Simulation summary

| Compound | Symmetry | System | Theory | Result |
|---|---|---|---|---|
| Bi2CTe | Cm | - | PBE | formation energy 0.76 eV per atom |
| Ca$_3$Ti$_2$SnO$_9$ | Pm | on the lattice of Pb3Ti2SnO9 | PBE | mean distance to the nearest neighbour 2.004 Å; mean distance from the Ca site to its first shell of neighbours 2.611 Å |